Computed values

surface reaction CH3CH2CHC_ads → CH3CHCHC_ads + H_ads on single-crystal Ru(10-15); r²SCAN+rVV10//rev-vdW-DF2 (remark: not checked against measurements); reaction energy (each species adsorbed separately) -0.67 eV
surface reaction SiH2Br_ads → SiHBr_ads + H_ads on single-crystal Mo(110); rev-vdW-DF2 (remark: not checked against measurements); reaction energy (each species adsorbed separately) -0.44 eV
N2H4* → 2 NH2* on NH-precovered Rh(111) (4.0 NH/nm²), lateral cell area: 1.01 nm²; r²SCAN+rVV10//rev-vdW-DF2 (remark: not checked against measurements; the slab's lower magnetic state isn't used); reaction energy (each species adsorbed separately) -1.35 eV
reaction step from WCl5* and AlH3Cl* to WHCl5* and AlH2Cl* on the W(110) facet; optB88-vdW//rev-vdW-DF2 (remark: this method puts whole depositions too far uphill; a pose with a barely broken bond is lower); reaction energy (each species adsorbed separately) 1.06 eV
a-SiO2 (4.1 Si-CH3/nm²), reaction HfCp(NMe2)3 → Hf(C5H5)(NMe2)2* + NMe2* (opening one of the surface's Si-O bonds; HfCp(NMe2)3 = (cyclopentadienyl)tris(dimethylamido)hafnium), slab cell with a surface area of 1.45 nm²; optB88-vdW//r²SCAN+rVV10 (remark: not checked against measurements; may include the release of crowding strain; one patch of a glass that a learned potential made; the slab may have a lower form); reaction energy (from the separated reactants to the adsorbed products) -0.68 eV
bare Cu(111), reaction MoO2Cl2 → MoO2Cl* + Cl*, 0.88 nm² cell; RPBE//r²SCAN+rVV10 (remark: not checked against measurements); reaction energy (from the separated reactants to the adsorbed products, with the surface annealed) 0.17 eV
a-TiO2 with an OH site density of 4.1 sites/nm², reaction O-H* + MoCl5 → O-MoCl4* + HCl at a full inhibitor layer of 3-hexyne (bound by hexyne + H* → C6H11*; 2.7 per nm²), less one molecule per cell,, slab cell with a surface area of 1.46 nm²; optB88-vdW//r²SCAN+rVV10 (remark: not checked against measurements; one patch of a glass that a learned potential made); reaction energy (from the separated reactants to the adsorbed products) -0.91 eV